compound & case & theory & remark & longitudinal sound speed along c at open circuit [km/s] \\
\hline
wurtzite-structure GaN with 4.17% of its cation sites occupied by Dy & cell and ions relaxed to zero stress, single Ga$_{46}$Dy$_{2}$N$_{48}$ SQS cell & DFT (LDA) & not checked against measurements & 7.70 \\